Calculated properties

Q: What does hybrid DFT (HSE06) give for Bi on Ge's site next to C on Ge's site in diamond-cubic Ge (Fd-3m) (at the measured lattice, charge 0, spin 1/2, about C3v symmetry, nucleus: Ge with 3 Ge at 2.43 Å and 1 Bi at 2.72 Å, 4.47 Å from the atom with the most spin, mean of 3 alike) (remark: the isotropic part lacks core polarization)?
A: The isotropic ⁷³Ge hyperfine constant is -18.6 MHz and the b(⁷³Ge) (hyperfine tensor with A∥ = a + 2b) is -3.79 MHz.